First-principles data

gaseous Ge(CH2Ph)Cl3, name: (benzyl)trichlorogermane / ωB97M-V//ωB97X-D3(BJ) / energy of the optimised cation relative to the vertically ionised molecule: -0.26 eV
amorphous indium-zinc oxide (2:1 In:Zn), O atom (bonded to 3 In and 1 Zn at 1.98 to 2.34 Å), defect-free, quenched sample 2 / HSE06 on r2SCAN geometries (remark: such values missed their lab check; a learned potential made the glass) / ¹⁷O quadrupolar coupling constant C_Q: -1.81 MHz
unsupported r-HfO₂(111) film (R3, 5 cation layers), indexed on a 5.1 × 5.1 × 5.1 Å cell, at +1.5% biaxial strain, bare, faces named by its polarization as cut / r2SCAN+rVV10 (remark: not checked against measurements) / bulk stress σxx at the same strain (x along the 7.24 Å in-plane cell edge, tension positive): 5.35 GPa / normal stress in the film plane at 90° to the 7.24 Å cell edge for bulk material under identical strain (compression negative): 5.35 GPa / in-plane shear stress along the 7.24 Å cell axis (absolute value, bulk reference at the same strain): 0.00 GPa
(101) surface of α-cristobalite SiO₂ with a single-silanol density of 4.9 nm⁻², C atom (in a molecule with no bond to the surface; bonded to 2 H and 2 C; one of 2 alike) of intact adsorbed BuOH, coverage 0.61 per nm² / PBEsol ΔSCF on r2SCAN+rVV10 geometries (remark: not checked against measurements) / core-level C 1s binding-energy shift (relative to C bonded to 2 H and 2 C in gaseous BuOH, 1.52 and 1.52 Å from its heavy neighbours): -0.19 eV
pristine TiN(100), ordered monolayer of the carboxylic acid C3H6O2 (R-COOH → RCOO* + ½ H2, R = ethyl), 3.2 molecules per nm², 2 per cell / optB88-vdW on rev-vdW-DF2 geometries (remark: this kind of calculation missed its lab check; such changes were mostly too negative; noisy by about 0.05 eV) / overlayer-induced change in work function ΔW: 0.08 eV
O interstitial in 3:1:2 (In:Ga:Zn) amorphous In-Ga-Zn oxide, charge 0, as a peroxide ion, with O bonded to In at 2.12 Å, In at 2.20 Å, and O bonded to Zn at 2.03 Å, In at 2.19 Å, In at 2.27 Å / r²SCAN (remark: a learned potential made the glass) / O–O bond length: 1.502 Å / largest harmonic vibrational wavenumber with only the defect atoms free to move: 863 1/cm / average Bader charge of those O atoms: -0.70 e
B at the Rh(111)/TaN(0001) coincidence interface with Ta-terminated WC-type TaN, one solute atom per 1.00 nm², matched at 16:13 surface cells, rotated by 13.9°, TaN strained by 1.5% and 1.5% / r²SCAN (remark: not checked against measurements; an idealized interface, with no sites tried inside the TaN; the host has moments that may be an artifact; the conductor would break within itself first) / fracture-surface segregation energy of an interstitial solute relative to bulk Rh, solute on the TaN side (negative if bound): -0.09 eV
low-density a-InGaZnO₄ (ρ = 5.24 g/cm³), O atom (bonded to 2 In, 1 Ga and 1 Zn; 3.77 Å from the defect) at interstitial H (charge -1; as H on metal; nearest metals Zn at 1.8 Å, In at 1.9 Å, Zn at 2.7 Å, Ga at 2.7 Å and In at 2.8 Å) / HSE06 on r2SCAN geometries (remark: such values missed their lab check; a learned potential made the glass; usually not the lowest form at this charge; includes a lasting rearrangement of the glass) / ¹⁷O quadrupolar coupling constant C_Q: -2.35 MHz
(2×1)-reconstructed Si(100) with each dimer capped by one NH₂ and one H (NH₂ groups all on the same side of the row), reaction Si-H* + SiMe3(NMe2) → Si-SiMe3* + HNMe2 (SiMe3(NMe2) = (dimethylamino)trimethylsilane), 1.18 nm² cell / r2SCAN+rVV10 / length of the new Si-Si bond in the product: 2.37 Å
the gas-phase ion-pair formation e⁻ + TiCl4(NCMe) → TiCl3(NCMe)⁺ + Cl⁻ + e⁻, NCMe: acetonitrile / r2SCAN-D4//ωB97X-D3(BJ) (remark: not checked against measurements) / thermochemical threshold Eth(0 K): 6.63 eV
L12 zirconium trialuminide (Pm3̄m, #221), r2SCAN structure / r2SCAN + SOC + Boltzmann transport with a constant mean free path (remark: the same calculation in r2SCAN missed its lab check) / effective carrier density derived from the magnitude of the averaged Hall coefficient at 295 K: 2.57 ×10²² cm⁻³ / Hall mobility μH at 295 K per nanometer of mean free path: 2.49 cm²/(V s)
antipolar orthorhombic ZrO₂ (space group Pbca) in which tantalum substitutes for 3.12% of the cations and nitrogen for 1.56% of the anions, stress-free, one quasi-random Zr31TaO63N cell / r²SCAN (remark: not checked against measurements) / min(apc, bpc, cpc): 5.041 Å / intermediate pseudo-cubic cell parameter: 5.096 Å / max(apc, bpc, cpc): 5.264 Å